Calculated properties

SrB4S7 [Pmn21, No. 31] was studied in HSE06, where its calculated E_g^dir equals 3.87 eV and its bandgap calculated with spin–orbit coupling (SOC) equals 3.87 eV.
Within HSE06, C10H13N5O4 [P21] is found to have a calculated E_g^dir of 4.75 eV and a bandgap calculated with spin–orbit coupling (SOC) of 4.73 eV.
Within GW (G₀W₀@r2SCAN), RbDyZnTe3 [Cmcm] (remark: 4f levels left out) is found to have a calculated E_g^dir of 2.69 eV, a quasiparticle renormalization factor Z at the VBM of 0.78, a quasiparticle weight at the conduction band minimum of 0.79, a bandgap calculated with spin–orbit coupling (SOC) of 2.46 eV and a calculated minimum vertical band gap in the presence of SOC of 2.46 eV.
Au2NaRbSe2 [Amm2, No. 38] was studied in HSE06, where its calculated E_g^dir equals 2.84 eV, its bandgap calculated with spin–orbit coupling (SOC) equals 2.24 eV and its calculated minimum vertical band gap in the presence of SOC equals 2.73 eV.
ErBiW2O9 [Pnma] was studied in HSE06 (remark: 4f levels left out), where its calculated E_g^dir equals 4.36 eV, its bandgap calculated with spin–orbit coupling (SOC) equals 4.14 eV and its calculated minimum vertical band gap in the presence of SOC equals 4.27 eV.
Within HSE06, BeAg2SiTe4 [I-4, No. 82] is found to have a calculated E_g^dir of 1.86 eV, a bandgap calculated with spin–orbit coupling (SOC) of 1.50 eV and a calculated minimum vertical band gap in the presence of SOC of 1.66 eV.
Within HSE06, Na2AgUCl8 [P2/m] is found to have a calculated E_g^dir of 1.74 eV.
Cu2CdSnSeS3 [Cm] was studied in HSE06, where its calculated E_g^dir equals 0.98 eV, its bandgap calculated with spin–orbit coupling (SOC) equals 0.96 eV and its calculated minimum vertical band gap in the presence of SOC equals 0.96 eV.